Computed values

## ScFe2 (Fd-3m), transition: Curie
PBE linear response results
Curie-Weiss temperature by linear response: 901 K
magnon bandwidth by linear response: 452 meV
spin-wave stiffness by linear response: 563 meV Å²